{"compound": "α-cristobalite SiO2(101) with 4.9 single silanols per nm²", "system": "reaction O-Co(C5H5)* + H2S → O-Co(SH)* + CpH (co-reactant's ligand exchange; following O-H* + CoCp2 → O-Co(C5H5)* + CpH; the grafted Co is bonded to one O and one OH of the surface), 1.63 nm² cell", "method": "transition-state theory on RPBE//r²SCAN+rVV10", "remark": "r2SCAN+rVV10 missed its lab check on barriers; a higher saddle may lie on the way; a spin crossing wasn't calculated; its electronic state is in doubt; the products lie above the transition state; the reference surface isn't in its lowest form", "log10 of the rate in s⁻¹ per unoccupied site for gas-phase reactant at 1 Torr crossing the barrier at 100 °C": 1.1, "log10 of the rate in s⁻¹ per unoccupied site for gas-phase reactant at 1 Torr crossing the barrier at 200 °C": 1.1, "log10 of the rate in s⁻¹ per unoccupied site for gas-phase reactant at 1 Torr crossing the barrier at 300 °C": 1.2, "log10 of the rate in s⁻¹ per unoccupied site for gas-phase reactant at 1 Torr crossing the barrier at 400 °C": 1.2}